Calculated properties

formula & case & method & remark & result \\
\hline
a-SiO$_{2}$ (4.1 OH/nm²) & band of the antisymmetric Si-C stretch of CH3 bonded to Si (mixed with the rock of CH3 bonded to Si; skeletal bend at Si bonded to two C, N and O; one mode per cell) at the reacting site after the step O-H* + SiMe3(NMe2) → O-SiMe2(NMe2)* + CH4, A$_{cell}$ = 1.5 nm² & r2SCAN+rVV10 & such values missed their lab check in r2SCAN+rVV10; one small patch, and a learned potential made the glass; noisy force constants; the product may have lower forms & harmonic wavenumber 812 cm-1; harmonic wavenumber with D in place of H 729 cm-1 \\
otherwise H-covered Si(001)-2×1 & band of the Ge-H stretch of GeH bonded to three Si (one mode per cell) at the reacting site before the step I* + H* → HI(g) (at facing atoms of two dimer rows (Si-I and Ge-H)), 2.4 nm² cell & rev-vdW-DF2 & - & harmonic wavenumber 1996 cm-1 \\
(0001)-oriented β-Si$_{3}$N$_{4}$ with 6.0 NH$_{2}$ and 6.0 NH surface species per nm² & band of the antisymmetric N-H stretch of NH2 bonded to Hf and Si (mixed with the N-H stretch of weakly hydrogen-bonded NH bonded to two Si; one mode per cell) at the reacting site after the step N-H* + Hf(NEtMe)4 → N-Hf(NEtMe)3* + HNEtMe, A$_{cell}$ = 1.5 nm² & rev-vdW-DF2 & such values missed their lab check in r2SCAN+rVV10; the product may have lower forms & harmonic wavenumber 3416 cm-1 \\
gaseous AuBr3⁻ & doublet, anion of: gold tribromide & ωB97X-D3(BJ) & - & harmonic wavenumber (mode 1 of 6 in ascending order) 46 cm-1; harmonic wavenumber (mode 2 of 6 in ascending order) 65 cm-1; harmonic wavenumber (mode 3 of 6 in ascending order) 74 cm-1; harmonic wavenumber (mode 4 of 6 in ascending order) 186 cm-1; harmonic wavenumber (mode 5 of 6 in ascending order) 206 cm-1; harmonic wavenumber (mode 6 of 6 in ascending order) 249 cm-1 \\